Computed values

| compound | symmetry | case | theory | remark | result |
|---|---|---|---|---|---|
| SSe$_{3}$Y$_{3}$ | I4$_{1}$32, cubic | compare: mixture | RPBE against the same mixture relaxed again | - | ΔE$_{RPBE}$ vs. competing-phase mixture 32 meV atom⁻¹ |
| BCo | Pnma, orthorhombic | - | r²SCAN | - | shear modulus 164 GPa; modulus of elasticity in tension 422 GPa |
| BeCd$_{3}$S$_{4}$ | I$\bar{4}$2m, tetragonal | - | a model fitted to full electron-phonon transport (PBEsol, on bands fitted to HSE06's, with spin-orbit coupling) | - | optimal orientation-averaged p-type S²σ from a model fitted to full e-ph matrix elements 8.1 μW/(cm K²) |
| GaLuO$_{3}$ | P6$_{3}$cm, hexagonal | - | r²SCANh | without LO-TO splitting | highest phonon wavenumber at q = 0 (without LO–TO splitting) 733 1/cm |
| Dy$_{2}$MgO$_{6}$Ti | P2$_{1}$/c, monoclinic | - | r²SCAN | - | κ$_{ph}$,a (300 K, r2SCAN BTE) 5.42 W/m-K; b-axis lattice thermal conductivity at 300 K from the Boltzmann transport equation with r2SCAN 5.04 W/m-K; lattice thermal conductivity along [001] at 300 K obtained by solving the BTE with r2SCAN force constants 5.22 W/m-K; thermal-conductivity-weighted median phonon mean free path at 300 K from r2SCAN BTE calculations 68.0 nm; mean κ$_{lat}$ at 300 K with no phonon–isotope scattering (r2SCAN phonon BTE) 5.18 W/m-K; four-phonon contribution to the total scattering rate of heat-carrying phonons at 300 K (BTE, r2SCAN) 8.4 % |
| Bi$_{3}$SbSe$_{6}$ | P2$_{1}$/m, monoclinic | - | strained cells' stresses (r²SCAN+rVV10) | - | input longitudinal modulus for the AMSET calculation 45 GPa |
| Br$_{3}$INb | Immm, orthorhombic | (001) surface plane | r²SCAN+rVV10 | - | surface energy 0.15 J m-2 |
| Bi$_{5}$O$_{12}$Sr$_{3}$ | Ia$\bar{3}$d, cubic | (211) surface plane | r²SCAN | perhaps lowered by a distortion | surface energy 0.24 J m-2 |
| BaO$_{5}$Y$_{2}$Zn | I4/mcm, tetragonal | - | r²SCAN | - | mass per unit volume 6.26 g/cm³; decomposition energy (negative if stable) 31 meV atom⁻¹; crystal binding energy relative to isolated atoms 6.02 eV per atom |
| high-pressure monoclinic NbS$_{3}$ | - | - | r²SCAN+rVV10 | - | V/N 18.9 Å³ per atom |
| CaB2C6 | Fmm2 | - | HSE | - | calculated direct gap E$_{g}$^dir 1.04 eV; mass per unit volume 2.17 g/cm³; decomposition energy (negative if stable) 42 meV atom⁻¹ |
| Au$_{3}$MnPd$_{4}$ | I4/mmm, tetragonal | - | r²SCAN | - | mass per unit volume 13.99 g/cm³; decomposition energy (negative if stable) 16 meV atom⁻¹; crystal binding energy relative to isolated atoms 3.98 eV per atom; electronic DOS g(E$_{F}$) 0.38 per eV per atom |
| C$_{3}$Nb$_{2}$V | C2/m, monoclinic | - | r²SCAN | - | shear modulus 202 GPa; modulus of elasticity in tension 490 GPa |
| Gd$_{3}$O$_{6}$Sc | Cmc2$_{1}$, orthorhombic | - | r²SCAN | - | shear modulus 61 GPa; modulus of elasticity in tension 160 GPa |
| Sc$_{2}$SnTe$_{4}$ | Pnma, orthorhombic | - | HSE | - | calculated direct gap E$_{g}$^dir 1.33 eV; mass per unit volume 5.61 g/cm³; decomposition energy (negative if stable) 35 meV atom⁻¹ |
| Cu2NiTeO6 | Ibca | temperature: 300 | Boltzmann equation in PET-OMat, on a structure that the potential relaxed and DFT didn't | without scattering by spins | direction-averaged lattice thermal conductivity at 300 K from the phonon BTE with a machine-learning interatomic potential 1.86 W/m-K; largest principal value of the lattice thermal conductivity tensor at 300 K (machine learning interatomic potential, phonon BTE) 2.11 W/m-K; κ$_{L}$ along the lowest-κ direction at 300 K (MLIP, BTE) 1.70 W/m-K; κ$_{L}$ anisotropy (max/min) at 300 K from the phonon BTE with an ML potential 1.24; isotopically pure mean κ$_{L}$ at 300 K (MLIP, BTE) 1.87 W/m-K; 300 K lattice thermal conductivity (LTC) along a from the Peierls–Boltzmann equation using a machine-learned potential 1.70 W/m-K |
| skutterudite Co$_{2}$Ge$_{3}$S$_{3}$ | - | - | HSE | - | calculated direct gap E$_{g}$^dir 1.40 eV |
| HfTe4Cl6 | P-1 | (10-1) surface | r²SCAN+rVV10 | - | surface energy 0.22 J m-2 |
| Sr2CuO3 | Immm | - | Boltzmann equation in the hybrid HSE06 | - | coherence fraction κ$_{C}$/κ$_{L}$ at 300 K (HSE06, BTE) 3.56 %; mean relative phonon linewidth at 300 K (HSE06) 2.3 % |
| Ca$_{2}$HfO$_{4}$ | C2/m, monoclinic | - | r²SCAN | - | V/N 15.6 Å³ per atom |
| Cd$_{5}$OS$_{4}$ | I$\bar{4}$m2, tetragonal | - | r²SCAN+rVV10 | - | static relative permittivity 9.7 |
| CGa$_{3}$N$_{3}$Si | Pm, monoclinic | - | an optimally tuned hybrid with spin-orbit coupling | - | calculated bandgap 4.23 eV |
| Al$_{3}$BTa$_{5}$ | P6$_{3}$/mcm, hexagonal | (10$\bar{1}$0) surface plane | r²SCAN | - | surface energy 2.32 J m-2 |
| AlYZn$_{11}$ | C2/m, monoclinic | - | r²SCAN | - | mass per unit volume 6.98 g/cm³; decomposition energy (negative if stable) 8 meV atom⁻¹; crystal binding energy relative to isolated atoms 2.04 eV per atom; electronic DOS g(E$_{F}$) 0.21 per eV per atom |